DFT results

crystal  system  theory  remark  shift in C 1s binding energy from that of C bonded to 3 H and Al in gaseous trimethylaluminum (TMA) [eV]
α-cristobalite SiO2(101) with 4.9 single silanols per nm²  C atom (in CH3Cl3Ta; bonded to 3 H and Ta) of the adsorbed product of the step O-TaCl4* + AlMe3 → O-TaMeCl3* + AlMe2Cl (earlier: TaCl5 binds at O-H and loses Cl as HCl), coverage 0.61 per nm²  PBEsol ΔSCF on r2SCAN+rVV10 geometries  not checked against measurements; the product may have lower forms  0.06